DFT results

DFT-PBEsol gives phi-In2Ag a formation energy of -0.05 eV per atom.
DFT-r2SCAN predicts that ZrRb2I6 (Fm-3m) has a formation energy of -1.57 eV per atom.
DFT-PBEsol predicts that ordered Al0.5In0.5Se (P4/mmm) (superlattice with a 1 + 1 repeat) has a volume of 22.3 Å³ per atom.
DFT-PBEsol gives Al4Y6CdMg (P4/mmm) (superlattice with a 1 + 1 repeat) an elastic constant C33 of 75.56 GPa, an elastic constant C44 of 63.64 GPa, a Poisson's ratio (Hill average) of 0.274, a longitudinal speed of sound in a polycrystal of 4.831 km/s, a transverse speed of sound in a polycrystal of 2.697 km/s and an elastic Debye temperature of 311.4 K.